First-principles data

## beta-gallium oxide (C2/m, No. 12), Ga-site Ba, 1 × 10²⁰ defects per cm³ on tetrahedral gallium sites, each of charge -1, excluding scattering by free electrons and holes, mean over crystal directions
r²SCAN + T-matrix and Boltzmann transport results
remark: this method missed its lab check on dopants that give free carriers; the defect's scattering is probably a little low; probably a little high, from the phonon mesh
decrease in the lattice contribution to the thermal conductivity at 300 K: 42 %
increase in thermal resistivity at 300 K: 38 m K/kW

## zinc-blende BP (F-43m), Mo on B's site, neutral, 1 unpaired electron, 1e20 defects/cm³
r²SCAN + T-matrix and Boltzmann transport results
remark: this method missed its lab check; leaves out scattering by the defect's spin or reorientation; rough, as its electronic state depends on the k-points
decrease in the lattice contribution to the thermal conductivity at 300 K: 73 %
increase in thermal resistivity at 300 K: 5.6 m K/kW

## wurtzite AlN (P63mc), interstitial Co, charge -1, no free-carrier scattering, 1e20 defects/cm³, averaged over directions
r²SCAN + T-matrix and Boltzmann transport results
remark: this method missed its lab check on dopants that give free carriers; the defect's scattering is probably a little low
decrease in the lattice contribution to the thermal conductivity at 300 K: 61 %
increase in thermal resistivity at 300 K: 4.5 m K/kW